Calculated properties

Crystal, Symmetry, Case, Method, Remark, Result
SiC, P63mc, "Te on Si's site at the single Shockley stacking fault (3,1) on (0001), 4H polytype, Zhdanov numbers counted towards the Si face, charge 0", PBEsol on rescaled r2SCAN geometries (VASP), not checked against measurements; a lower structure may be missing, "segregation energy at the site closest to the fault plane (relative to the bulk cubic site, negative if bound) -0.189 eV"
surface step H2O* + Cl* → HCl* + OH* on an Rh(111) slab carrying 6.0 preadsorbed Cl atoms per nm², -, slab area 1.01 × 10⁻¹⁴ cm² per cell, r2SCAN+rVV10//rev-vdW-DF2, "the same calculation in rev-vdW-DF2 missed its lab check on clean surfaces' barriers; the barrier may be too high, as the path starts above the reactants' lowest state; the slab's lower magnetic state isn't used", "barrier height from the separately adsorbed reactants 1.68 eV; E_a,rev (from separately adsorbed products) 0.33 eV"
parallel-plate capacitor of wurtzite-type GaN(0001) with both Al(111) plates grounded, -, "8 cation planes thick, fcc Al strained to fit the film, single domain", PBEsol with a finer k-mesh on r2SCAN+rVV10 geometries, "the same calculation in HSE06 missed its lab check; an electrode reconstructed; an interface reacted; sensitive to the k-mesh; in GaN, electron barriers came out too high and hole barriers too low", φ_Bn at the interface where P points from the electrode into the film 0.56 eV; electron barrier height for polarization directed toward the interface 0.57 eV; hole barrier Φ_h at the interface with negative bound polarization charge 1.36 eV; E_F − E_V at the interface that the polarisation points towards 1.35 eV
interstitial F in amorphous In-Zn oxide (In:Zn = 1:2), -, "at a site where it rests at charge -1 as a fluoride ion, with F bonded to Zn at 2.03 Å, In at 2.33 Å, In at 2.36 Å, Fermi level at the conduction band minimum, against ½F2", DFT (r2SCAN), a learned potential made the glass; not checked against measurements; one site in one model, "defect formation energy, q = -1 -2.85 eV"
"o-HfO2 (Pca2₁, polar)", -, "film orientation (001), biaxial strain ε = -1%", r2SCAN+rVV10, not checked against measurements, average clamped static dielectric constant 20.1; clamped out-of-plane dielectric constant of the film (static) 20.8; mean optical dielectric constant 4.74; static relative permittivity ε_r along the long axis a at constant strain 18.0; ε_b at fixed strain (static) 21.6; static relative permittivity ε_r along the polar c-axis at constant strain 20.8
*H2O → *OH + *H on RuAl(100) (Al-terminated), -, -, rev-vdW-DF2, -, length of the breaking O-H bond in the transition state 1.27 angstrom; magnitude of the imaginary frequency at the transition state in the rigid-slab approximation 1261 cm⁻¹; transition-state net Bader charge of the adsorbate -0.54 e; E_ZPE(TS) − E_ZPE(IS) -0.17 eV
otherwise clean Ge(111)-2×2 with adatoms, -, "reaction H* + H* → H2(g) (recombinative desorption) at an adatom and the nearest rest atom (Ge-H and Ge-H), slab model with a 1.66 nm² lateral cell", rev-vdW-DF2//r2SCAN+rVV10, not checked against measurements; other bonds change too, "net reaction energy to the desorbed, separated products 0.19 eV; E_rxn, adsorbed final state, no desorption 0.16 eV; desorption energy of the gas-phase product 0.03 eV"
gaseous GeOBr, -, name: bromooxogermanium, ωB97X-D3(BJ), -, zero point energy (ZPE) 0.080 eV
"fluorinated alpha-Al2O3(0001), 10.2 F/nm²", -, "reaction Al* + 3 F* + 2 Hacac(g) → Al vacancy + AlF(acac)2(g) + 2 HF(g) at a top Al atom (originally bonded to 3 F and 3 O), with surface reconstruction, 1.37 nm² surface cell", HSE06-D3(BJ)//r2SCAN+rVV10, "r2SCAN+rVV10 missed its lab check on which materials etch; the starting site has a lower form; the surface has many rebuilt forms, and lower ones may exist", overall energy of reaction per atom etched 3.44 eV
"layered hexagonal GaN alloyed with B (16.7% of the cation sublattice), flat layers imposed", -, "ε_xx = ε_yy = +2% referred to the wurtzite phase's (0001) plane, one SQS realization, Ga40B8N48", r2SCAN+rVV10, -, ECN of Ga 3.4; average length of bonds to Ga 1.901 angstrom; ECN of B 2.8; average length of bonds to B 1.479 angstrom; ECN of N 2.5; average length of bonds to N 1.731 angstrom
gaseous [ZnF2]2, -, name: zinc difluoride dimer, B2GP-PLYP-D3(BJ)//ωB97X-D3(BJ), not checked against measurements, IE_ad (rearranged cation structure) 12.85 eV; vertical electron affinity (VEA) 0.89 eV; EA_ad (rearranged anion structure) 1.88 eV; VDE (rearranged anion) 3.67 eV
amorphous indium gallium zinc oxide with an atomic ratio of In:Ga:Zn = 5:1:3, -, "In atom (neighbours O at 2.11, 2.14, 2.21, 2.25 and 2.27 Å; H at 2.00 Å; nearest metal Ga at 3.19 Å; 2.0 Å from the defect) at interstitial H (charge -1; as H on metal; nearest metals In at 2.0 Å, In at 2.1 Å, In at 2.3 Å, Zn at 2.8 Å and Ga at 3.4 Å)", DFT (r2SCAN), "such values missed their lab check, which had only other elements; a learned potential made the glass; usually not the lowest form at this charge", ¹¹⁵In C_Q 183 MHz; asymmetry η_Q of the quadrupole coupling tensor 0.44
amorphous indium gallium zinc oxide with an atomic ratio of In:Ga:Zn = 1:3:2, -, "In atom (neighbours O at 2.09, 2.17, 2.21 and 2.30 Å; H at 1.80 Å; nearest metal Zn at 3.01 Å; 1.8 Å from the defect) at interstitial H (charge -1; as H on metal; nearest metals In at 1.8 Å, Zn at 2.2 Å, Zn at 2.9 Å, Zn at 2.9 Å and Ga at 3.1 Å)", LAK on r2SCAN geometries, "such values missed their lab check, which had only other elements; a learned potential made the glass; usually not the lowest form at this charge; includes a lasting rearrangement of the glass", ¹¹⁵In C_Q -317 MHz; asymmetry η_Q of the quadrupole coupling tensor 0.86
amorphous InGaO_x (In/Ga = 3/1), -, "In atom (bonded to 6 O; 3.85 Å from the defect) at interstitial H (charge +1; as a hydroxyl; nearest metals In at 2.5 Å, In at 2.6 Å, In at 2.8 Å, In at 2.9 Å and In at 2.9 Å)", DFT (r2SCAN), "not checked against measurements; a learned potential made the glass; without the cell's charged background, about 0.2 eV higher per unit of positive charge; with the core hole its sign may differ", "initial-state In 1s core-level shift (CLS) from the mean In binding energy in the defect-free film -0.34 eV; In 1s BE shift (initial state only, same atom, defective minus pristine) 0.03 eV"
wurtzite GaN, P63mc, "interstitial N, charge 0, Cs symmetry, local vibrational mode: the highest of 4, mainly a stretch of N-N", PBEsol at r2SCAN's lattice, -, mode frequency (harmonic) 1256 cm⁻¹
reaction of adsorbed Al(CH3) with adsorbed H to form adsorbed Al and adsorbed CH4 on Mo(111), -, -, RPBE//rev-vdW-DF2, -, barrier height from the separately adsorbed reactants 0.78 eV
amorphous indium gallium zinc oxide with an atomic ratio of In:Ga:Zn = 3:1:1, -, "Ga atom (bonded to 5 O; 3.97 Å from the defect) at interstitial H (charge -1; as H on metal; nearest metals In at 1.8 Å, In at 2.2 Å, Ga at 2.9 Å, In at 3.0 Å and Zn at 3.7 Å)", HSE06 on r2SCAN geometries, such values missed their lab check; a learned potential made the glass; usually not the lowest form at this charge; includes a lasting rearrangement of the glass, ⁷¹Ga quadrupolar coupling constant C_Q 16.3 MHz
low-density non-crystalline InGaZnO4 (mass density 5.24 g/cm³), -, "O atom (neighbours Ga at 1.84 Å (which has 4 O), Ga at 1.89 Å (3 O), Zn at 1.99 Å (4 O); 2.87 Å from the defect) at an O vacancy (charge +1; the missing O was bonded to 2 Ga and 1 Zn; nearest metals Ga at 1.7 Å, Ga at 1.8 Å, Zn at 3.3 Å, Ga at 3.9 Å and In at 3.9 Å)", HSE06 on r2SCAN geometries, not checked against measurements; a learned potential made the glass; this form is never the stable one in HSE06, ¹⁷O isotropic hfcc -75.5 MHz; ¹⁷O hyperfine tensor eigenvalue closest to zero -67.1 MHz; principal ¹⁷O HFCC (middle in magnitude) -67.4 MHz; principal ¹⁷O HFCC (largest in magnitude) -91.9 MHz
"free-standing α-Ga2O3(11-20) slab (corundum, R-3c) with 3 cation layers", -, "indices in the a, b, c = 5.0, 5.0, 13.4 Å setting, adsorbate-free", one-shot HSE06 on r2SCAN+rVV10 orbitals and geometries, not checked against measurements; it may have no barrier to the lower form; only metastable, surface formation energy (mean of both faces) 1.50 J m-2; energy relative to the bulk β (C2/m) phase 677.6 meV per cation
an intermediate of the gas-phase insertion MoO2I2 + SiCl2 → MoO2(SiCl2I)I, -, "singlet, with both the old and the new bonds", PBE0-D3(BJ)//ωB97X-D3(BJ), not checked against measurements, ΔH_298 with respect to the isolated reactants -108.2 kJ mol⁻¹
(111)-oriented silicon in which every top surface atom carries one H atom, -, "etch step (*Si)3Si• + COF2(g) → (*Si)3SiF + COF(g) (the dangling bond taking F from COF2), simulation box with 1.15 nm² in-plane area", r2SCAN+rVV10, -, length of the newly formed Si–F bond in the product 1.62 angstrom
aqueous-phase Ti–O bond scission in the TiO2 cluster model Ti(OH)3-OTi(OH)3 by HO2⁻ without O–O cleavage in the anion, -, "1 M etchant, 3 more waters treated explicitly, bond from the metal to the incoming group forms first", ωB97M-V/C-PCM//B3LYP-D4, "this method missed its lab check; includes the metal's uptake of water; the metal may hold too few waters; forms with a further bridge, which can be much lower, were left out", "ΔG(separated reactants → reactant complex) at 25 °C -56.7 kJ mol⁻¹; activation free energy from the separated reactants to the first transition state (Ti–O bond formation) at 25 °C -33.6 kJ mol⁻¹; ΔG of the first intermediate (bond unbroken, new non-aqua ligand on the metal) vs. separated reactants at 25 °C -40.7 kJ mol⁻¹; Gibbs energy ΔG of transition state 2 (transfer of hydrogen) relative to the infinitely separated reactants at 25 °C -39.9 kJ mol⁻¹; Gibbs free energy change at 25 °C from the separated reactants to the second intermediate, with the bond intact and a new non-water ligand on the metal center -60.6 kJ mol⁻¹; G(TS3) − G(separated reactants) at 25 °C for forming the Ti–O bond with 2 H transfers -56.1 kJ mol⁻¹"
single adatom of Cu on W(110) with one quarter of its top-layer sites taken by Zn, -, -, DFT-PBEsol, not checked against measurements; the added element's arrangement is assumed, activation energy for adatom hopping along the easiest direction 0.500 eV; surface exchange barrier 0.670 eV
[Ga(C3H10N2)(H2O)4]3+ (solvent: water), -, "octahedral, singlet, ligand bound by 2 amine N; ligand, in any protonation state: 1,3-diaminopropane", B3LYP-D4/C-PCM with no outer waters, -, internuclear distance between the most positively charged H and the O bonded to it 0.974 angstrom; zero point energy E_ZP 648.9 kJ mol⁻¹; CN_Ga 6
CH3CH2CH2CH3(ads) on Al3Sc(111) with Al/Sc termination, -, -, r2SCAN+rVV10//rev-vdW-DF2, the same calculation in rev-vdW-DF2 missed its lab check, ΔE_ads (negative for stable adsorption) -0.43 eV; formation energy with CH4(g) and H2(g) as reference states 1.79 eV
CoSi2, Fm-3m, interstitial Mo, LAK + defect scattering theory, not checked against measurements, dilute-limit defect resistivity per at.% 15.1 μΩ cm per at.%
gas-phase dissociation GaMe3(NMe3)⁺ → GaMe2(NMe3)⁺ + CH3, -, -, ωB97M-V//ωB97X-D3(BJ), not checked against measurements, dissociation energy (T = 0 K) 0.39 eV
amorphous indium gallium zinc oxide with an atomic ratio of In:Ga:Zn = 3:1:2, -, "In atom (neighbours O at 2.18, 2.19, 2.20, 2.26 and 2.38 Å; H at 1.79 Å; nearest metal Zn at 3.04 Å; 1.79 Å from the defect) at an O vacancy holding one H (charge +1; as H on metal; the missing O was bonded to 3 In; nearest metals In at 2.0 Å, In at 2.3 Å, In at 2.5 Å, Zn at 3.6 Å and In at 3.7 Å)", HSE06 ΔSCF on r2SCAN geometries, "not checked against measurements; a learned potential made the glass; without the cell's charged background, about 0.2 eV higher per unit of positive charge", XPS chemical shift ΔE_b of the In 3d level relative to its mean in the defect-free film -0.20 eV
aqueous cleavage of the Si-Si bond of Si(OH)-Si across the dimer of a nine-atom cage cut from Si(100) and capped with H (a cluster model of silicon) by water, -, "direct reaction in pure water with 3 more waters included explicitly, no intermediate adduct", LC-ωPBE-D3(BJ)/SMD//B3LYP-D4, this method missed its lab check, "ΔG(separated reactants → reactant complex) at 25 °C 8.3 kJ mol⁻¹; first-step activation free energy measured from the separated reactants (Si–O formation with Si–Si scission and H transfer, 25 °C) 85.6 kJ mol⁻¹; G(intermediate) − G(separated reactants) at 25 °C (bond broken, new group on the center) 73.2 kJ mol⁻¹; relative Gibbs energy of TS2 (2 H transfers, 25 °C, separated reactants = 0) 74.5 kJ mol⁻¹; relative Gibbs energy of the post-reaction complex (25 °C, separated reactants as zero) -67.1 kJ mol⁻¹"
WSi2 (tungsten silicide), I4/mmm, "(001)-oriented surface, outer planes as cut: Si/W/Si/Si at depths of 0.0/1.3/2.6/3.9 Å, axes: 3.2 × 3.2 × 7.9 Å", r2SCAN+rVV10//rev-vdW-DF2, not checked against measurements, surface formation energy 2.95 J m-2
gas-phase dissociation Si(CH2tBu)(OMe)3⁺ → Si(OMe)3 + CH2tBu⁺ (rearranged), -, -, ωB97M-V//ωB97X-D3(BJ), not checked against measurements, dissociation energy (T = 0 K) 1.63 eV
zinc-blende GaP, F-43m, "F on P's site, neutral, F relaxed off the site, like an interstitial beside a vacancy, 1e20 defects/cm³", PBEsol (partly with r2SCAN force constants) + T-matrix and Boltzmann transport, "the same calculation in r2SCAN missed its lab check; rough, as an atom is too loosely held to be harmonic", lattice thermal conductivity (LTC) at T = 200 K 40.6 W/m-K; lattice thermal conductivity (LTC) at T = 400 K 23.3 W/m-K; lattice thermal conductivity (LTC) at T = 600 K 17.1 W/m-K